DFT results

compound & method & remark & log10 of the backward rate constant in s⁻¹ (300 °C, per site at unit coverages) \\
\hline
dissociation of adsorbed Al(CH3)3Br into adsorbed Al(CH3)3 and Br on Mo(110) & harmonic transition-state theory on optB88-vdW//rev-vdW-DF2 & the same calculation in rev-vdW-DF2 missed its lab check on barriers; the path may rise further; only an estimate, as no saddle converged; further bonds break past the saddle & 4.5 \\
Si2* dissociation to 2 Si* on Ru(10-15) & harmonic transition-state theory on r²SCAN+rVV10//rev-vdW-DF2 & the same calculation in rev-vdW-DF2 missed its lab check on barriers & 2.7 \\